Computed values

| Formula | Symmetry | Case | Theory | Remark | Result |
|---|---|---|---|---|---|
| Ni3Cu5In4 | P-3m1 | (10-10) surface, 3.7 Å film | r2SCAN meta-GGA | - | density of states within about 0.2 eV of the Fermi level 0.352 states/eV per atom |
| Au<sub>3</sub>In<sub>4</sub>Bi<sub>3</sub> | P3m1, #156 | - | HSE12 | doubtful | density of states within about 0.2 eV of the Fermi level 0.320 states/eV per atom |
| VRu<sub>3</sub>Si<sub>2</sub>(110) slab | P4/mmm, #123 | film 4.1 angstroms in thickness | HSE06 hybrid DFT | - | density of states within about 0.2 eV of the Fermi level 0.386 states/eV per atom; spin polarisation near the Fermi level -0.38 %; largest spin moment on one atom 1.294 μB |
| ZrAuGa | P6<sub>3</sub>mc, #186 | - | AM05 | - | density of states within about 0.2 eV of the Fermi level 0.305 states/eV per atom |
| Ti<sub>6</sub>MoCo<sub>5</sub>(001) slab | Immm, #71 | film 12.6 angstroms in thickness | r2SCAN meta-GGA | doubtful | density of states within about 0.2 eV of the Fermi level 0.640 states/eV per atom; spin polarisation near the Fermi level 7.05 %; largest spin moment on one atom 1.313 μB |
| NbMoCr<sub>2</sub>C<sub>2</sub>(110) slab | P4mm, #99 | film 6.5 angstroms in thickness | TM | - | density of states within about 0.2 eV of the Fermi level 0.731 states/eV per atom |
| La3Au2As4 | C2/m | - | r2SCAN meta-GGA | - | density of states within about 0.2 eV of the Fermi level 0.283 states/eV per atom |
| HfNbWC<sub>3</sub>(11-20) slab | P3m1, #156 | film 9.5 angstroms in thickness | DFT (PBEsol) | - | density of states within about 0.2 eV of the Fermi level 0.388 states/eV per atom |
| TaAlSi | - | (0001) film, about 11 Å thick, with Ge for the outermost Al | MS0 | doubtful: the average over energy may be far from the value at the Fermi level itself, and can even change the other way | density of states within about 0.2 eV of the Fermi level 0.516 states/eV per atom |
| SrNi2Ga2 | P4/nmm | - | HSE06 hybrid DFT | - | density of states within about 0.2 eV of the Fermi level 0.458 states/eV per atom |
| Nb2Mo2CN3 | P2/m | (110) surface, 12.7 Å film | HSEsol | - | density of states within about 0.2 eV of the Fermi level 0.291 states/eV per atom |
| PdCu<sub>2</sub>(001) slab | I4/mmm, #139 | film 13.4 angstroms in thickness | DFT (PBEsol) | - | density of states within about 0.2 eV of the Fermi level 0.336 states/eV per atom |
| CoNi<sub>4</sub>(001) slab | I4/m, #87 | film 6.9 angstroms in thickness | mBEEF | - | density of states within about 0.2 eV of the Fermi level 0.682 states/eV per atom; spin polarisation near the Fermi level -59.16 %; largest spin moment on one atom 2.019 μB |
| Zr5Rh4Cu | P4/mmm | - | HISS | - | density of states within about 0.2 eV of the Fermi level 0.573 states/eV per atom |
| CaAu4Cd2 | I4/mmm | (100) surface, 10.6 Å film | HSE12 | doubtful | density of states within about 0.2 eV of the Fermi level 0.316 states/eV per atom |
| YHf<sub>5</sub>N<sub>6</sub>(010) slab | C2/m, #12 | film 4.8 angstroms in thickness | HSE06 hybrid DFT | - | density of states within about 0.2 eV of the Fermi level 0.502 states/eV per atom |
| RbCuCl<sub>3</sub>(100) slab | I4/mcm, #140 | film 3.5 angstroms in thickness | DFT (PBEsol) | doubtful: the k-mesh, or the interpolation on it, may be too coarse | density of states within about 0.2 eV of the Fermi level 0.009 states/eV per atom |
| Hf<sub>4</sub>C<sub>3</sub>N | - | thin (110)-oriented layer, roughly 11 Å in thickness, corresponding to a {100} face of the cubic parent | HSEsol | - | density of states within about 0.2 eV of the Fermi level 0.124 states/eV per atom |
| LaNiGe | P4/nmm | (100) surface, 6.3 Å film | BLYP | - | density of states within about 0.2 eV of the Fermi level 1.028 states/eV per atom |
| CaRhCoP<sub>2</sub>(100) slab | I-4m2, #119 | film 5.8 angstroms in thickness | DFT (PBEsol) | - | density of states within about 0.2 eV of the Fermi level 0.523 states/eV per atom; largest spin moment on one atom 0.000 μB |
| Ni2GaP | - | (010) film, about 8 Å thick (on the ordered crystal's own axes), with Sb for the outermost P | HISS+SOC | - | density of states within about 0.2 eV of the Fermi level 0.300 states/eV per atom |
| BaPt<sub>2</sub>Ga<sub>2</sub>(100) slab | P4/nmm, #129 | film 6.7 angstroms in thickness | r2SCAN meta-GGA | doubtful | density of states within about 0.2 eV of the Fermi level 0.383 states/eV per atom |
| Ag4Sn2Se5 | R-3m | (10-11) surface, 3.6 Å film | DFT (PBEsol) | - | density of states within about 0.2 eV of the Fermi level 0.604 states/eV per atom |
| VMo3Ga2C2 | P3m1 | (11-20) surface, 6.0 Å film | HSE06 hybrid DFT | doubtful: the average over energy may be far from the value at the Fermi level itself, and can even change the other way | density of states within about 0.2 eV of the Fermi level 0.504 states/eV per atom |